Calculated properties

r2SCAN+rVV10 gives Ce-substituted Pca2₁ Hf<sub>0.5</sub>Zr<sub>0.5</sub>O<sub>2</sub>, 12.5% of cation sites (film constrained in plane to the (111) net of the polar phase, biaxially strained by 0%, own lowest-energy orientation, alloy modeled by one Hf<sub>14</sub>Zr<sub>14</sub>Ce<sub>4</sub>O<sub>64</sub> SQS) a mean net Bader charge of Ce of 2.41 e, a mean net Bader charge of Hf of 2.73 e, a mean net Bader charge of Zr of 2.69 e and a mean net Bader charge of O of -1.34 e.